{"compound": "bare Cu(111) versus bare amorphous Al2O3", "system": "initial uptake of HfCl4 with no inhibitor, precursor at 10 Pa", "method": "transition-state theory on r²SCAN+rVV10 (no better than guessing on published processes)", "remark": "this method missed its lab check on sticking probabilities; first steps on ideal surfaces, not a film's selectivity; one patch of a glass that a learned potential made; the limits are for a further step that takes 1 s or no time; this approach missed its lab check on selectivity; uptake on bare Al2O3 may be too high", "lower limit of log10 of the uptake rate on Cu(111) over that on bare Al2O3 (150 °C)": -3.0, "lower limit of log10 of the uptake rate on Cu(111) over that on bare Al2O3 (250 °C)": -5.5, "lower limit of log10 of the uptake rate on Cu(111) over that on bare Al2O3 (350 °C)": -7.2, "upper limit of log10 of the uptake rate on Cu(111) over that on bare Al2O3 (150 °C)": 0.0, "upper limit of log10 of the uptake rate on Cu(111) over that on bare Al2O3 (250 °C)": 0.0, "upper limit of log10 of the uptake rate on Cu(111) over that on bare Al2O3 (350 °C)": 0.0}